Calculated properties

According to DFT (LDA), L12 TiAl3 (space group Pm-3m) has a N(E) within ~0.4 eV of E_F of 0.540 states/eV per atom.